Computed values

Compound & Space group & Case & Theory & Remark & Result \\
\hline
HgTeSe2 & C2/m, no. 12 & ultrathin sheet, 5 layers & HSE06+D3 & - & cleavage energy 0.4 J/m² \\
Al6PAs3Sb2 & Pm, no. 6 & neutral vacant Sb site (site 2 of 2), 24-atom cell, from the pure elements & LDA & doubtful: it includes the strain energy of another functional's geometry & formation energy 3.2 eV \\
RhBr3 (rhodium(III) bromide) & - & S dopant on a Br site in a sheet, 1 in 24 & GGA-PBEsol & - & net spin moment of the cell 1 μB; largest spin moment on one atom 0.373 μB \\
Li6Nb2PO6 & P1, no. 1 & middle pair & r²SCAN+rVV10 & doubtful & interaction energy of the pair (negative for attraction) -0.325 eV \\